DFT results

Calculations on orthorhombic Cd5SeS4 (#36) with HSE06 yield a theoretical least direct gap of 2.07 eV and a theoretical band gap with spin-orbit coupling of 2.03 eV.